With PBEsol, we obtain for the band of the Si-Si stretch of Si bonded to three C and Si (mixed with the motion of the slab's own bonds; one mode per cell) at the reacting site after the step Si-H* + SiMe3(NMe2) → Si-SiMe3* + HNMe2 on Si(111), with one H on each top Si atom (1.2 nm² cell) (remark: the product may have lower forms; less sure, as it couples to atoms that were held) a harmonic vibrational wavenumber ν̃ of 411 cm-1.